Simulation summary

At the rev-vdW-DF2 level, atomic Cl adsorbed on Cu(111) shows a nearest surface Cu distance from adsorbate Cl of 2.38 angstrom.